Simulation summary

At the HSE06 level, a substitutional osmium impurity at the magnesium site in B1 MgO (charge +3, spin 3/2, about Oh symmetry, nucleus: Mg with 6 O at 2.03 to 2.18 Å, 3.06 Å from the atom with the most spin, mean of 12 alike) shows an e²qQ/h for ²⁵Mg of -3.25 MHz, an electric field gradient asymmetry parameter of 0.49, a spin density integrated over the atom's Voronoi cell of 0.003 electrons and a spin-up minus spin-down s occupation in the atom's PAW sphere of 0.001 electrons.